* TiVW (space group P4/nmm, #129), (100) facet, 9.3 Å film: r2SCAN+SOC (remark: doubtful: it includes the strain energy of another functional's geometry) specific surface energy 2.63 J m⁻²
* Ni2HfSi (space group Pmma, #51), (001) facet, 6.0 Å film: SevenNet-l3i5 (machine-learned potential) specific surface energy 2.23 J m⁻²